r²SCAN+rVV10 predicts that a free-standing ZrO2 slab (parent phase: polar orthorhombic Pca21, orientation: (011), cation layers: 8) (polar axis along c, under -3% biaxial strain, clean surfaces labeled by the as-cut polarization) (remark: not checked against measurements; the film left that phase as it relaxed, and what it became depends on the search) has a mean bond length of O bound to 3 cations (at the polarization's positive face) of 2.13 Å and a mean Bader charge of O bound to 3 cations (at the polarization's positive face) of -1.31 e. r²SCAN+rVV10 gives a free-standing Hf0.5Zr0.5O2 slab (parent phase: tetragonal P42/nmc, orientation: (100), cation layers: 8) (3.6 x 3.6 x 5.2 Å reference cell for hkl, interleaved Hf and Zr planes, uncovered surfaces) (remark: not checked against measurements; the film left that phase as it relaxed, and what it became depends on the search) a mean bond length of O bound to 3 cations (at the surface) of 2.15 Å and a mean Bader charge of O bound to 3 cations (at the surface) of -1.31 e. r²SCAN+rVV10 predicts that a free-standing HfO2 slab (parent phase: polar orthorhombic Pca21, orientation: (111), cation layers: 5) (polar axis along c, 3 H2O adsorbed on each surface and 1 H⁺ transferred from the positive to the negative surface per 45 Å² cell) (remark: not checked against measurements) has a mean bond length of O bound to 3 cations (at the polarization's positive face) of 2.13 Å, a mean Bader charge of O bound to 3 cations (at the polarization's positive face) of -1.32 e, a mean bond length of O bound to 4 cations (at the polarization's positive face) of 2.16 Å, a mean Bader charge of O bound to 4 cations (at the polarization's positive face) of -1.34 e, a mean bond length of OH bound to 1 cation (at the polarization's positive face) of 2.06 Å and a mean Bader charge of OH bound to 1 cation (at the polarization's positive face) of -0.67 e. r²SCAN+rVV10 predicts that a freestanding (0001)-oriented α-Ga2O3 (corundum structure, R-3c) film 8 cation layers thick (indices in the a, b, c = 5.0, 5.0, 13.4 Å setting, adsorbate-free) (remark: not checked against measurements) has a mean bond length of O bound to 3 cations (at the surface) of 1.89 Å and a mean Bader charge of O bound to 3 cations (at the surface) of -1.26 e. r²SCAN+rVV10 gives an unsupported (100) nanosheet of 4 cation layers taken from the θ polymorph of Al2O3 (C2/m) (indices in the a, b, c = 11.8, 2.9, 5.6 Å setting, adsorbate-free) (remark: not checked against measurements) a mean bond length of O bound to 3 cations (at the surface) of 1.87 Å and a mean Bader charge of O bound to 3 cations (at the surface) of -1.66 e. r²SCAN+rVV10 predicts that a freestanding ZnO thin film with (11-20) orientation and 10 cation layers derived from the wurtzite structure (P63mc) (clean slab) (remark: not checked against measurements) has a mean bond length of O bound to 3 cations (at the surface) of 1.89 Å and a mean Bader charge of O bound to 3 cations (at the surface) of -1.21 e.